DFT results

TiFe2Al (Fm-3m), neutral Al-on-Fe antisite, 32-atom cell; PBEsol; average outward breathing displacement of the defect's nearest neighbours: 0.087 Å; largest host-atom relaxation distance: 0.097 Å
MgCd2S2Se (Cm), neutral vacant S site (site 1 of 4), supercell of 36 atoms; HSE06; average outward breathing displacement of the defect's nearest neighbours: -0.183 Å; largest host-atom relaxation distance: 0.637 Å
ordered Cu7In0.5Ga0.5 (P4/mmm), neutral In-on-Cu antisite defect (site 1 of 5), supercell of 32 atoms; r2SCAN; average outward breathing displacement of the defect's nearest neighbours: 0.084 Å; largest host-atom relaxation distance: 0.097 Å
ZrWMoN2 (Cc), neutral vacant Zr site, supercell of 30 atoms; r2SCAN; average outward breathing displacement of the defect's nearest neighbours: -0.002 Å; largest host-atom relaxation distance: 0.112 Å
PbHgZn2Te4 (Pmm2), neutral vacant Te site (next to 1 Hg, 1 Pb and 2 Zn), supercell of 32 atoms; HSE06; average outward breathing displacement of the defect's nearest neighbours: -0.510 Å; largest host-atom relaxation distance: 2.654 Å
Y8Ru (P-62m), neutral vacant Y site (11-fold site), supercell of 27 atoms; r2SCAN; average outward breathing displacement of the defect's nearest neighbours: -0.061 Å; largest host-atom relaxation distance: 0.232 Å
Sc6Sb3AsSe2 (C2/m), neutral Se-on-Sc antisite defect (site 1 of 2), supercell of 36 atoms; r2SCAN; average outward breathing displacement of the defect's nearest neighbours: 0.185 Å; largest host-atom relaxation distance: 0.462 Å
AgBO2 (C2/m), neutral O vacancy (site 1 of 2), 32-atom cell; r2SCAN; average outward breathing displacement of the defect's nearest neighbours: 0.024 Å; largest host-atom relaxation distance: 1.025 Å
Mg3Hf3Zr (P63/m), neutral vacant Mg site, supercell of 28 atoms; r2SCAN; average outward breathing displacement of the defect's nearest neighbours: -0.004 Å; largest host-atom relaxation distance: 0.057 Å
GaAl3As4 (I-42m), neutral Al vacancy (site 2 of 2), 32-atom cell; r2SCAN; average outward breathing displacement of the defect's nearest neighbours: -0.046 Å; largest host-atom relaxation distance: 0.084 Å
α-BaZrP2O8 (C2/m), neutral vacant O site (site 1 of 3), supercell of 36 atoms; HSE06; average outward breathing displacement of the defect's nearest neighbours: -0.375 Å; largest host-atom relaxation distance: 0.384 Å
MgZn3S3Te (Pm), neutral S vacancy (site 3 of 3), 32-atom cell; r2SCAN; average outward breathing displacement of the defect's nearest neighbours: -0.267 Å; largest host-atom relaxation distance: 0.807 Å